rearranged form of amorphous HfO2 with F, after adsorbing 6.7 HF per nm², reaction HF(g) → HF(surface, split or whole), 1.20 nm² cell | HSE06//r2SCAN+rVV10 (remark: not checked against measurements; a rebuilt layer, which a real surface needn't reach; one patch of a glass that a learned potential made) | average reaction energy from zero to this coverage -1.02 eV | mean energy change of the reaction on going from 5.0 nm⁻² to this coverage -0.96 eV
F adsorbed on clean Al(110), coverage 17.8 nm⁻², reaction HF(g) → F(surface) + 1/2 H2(g), A = 0.90 nm² per surface cell | r2SCAN+rVV10 (remark: this method missed its lab check; a rebuilt layer, which a real surface needn't reach) | average reaction energy from zero to this coverage -2.05 eV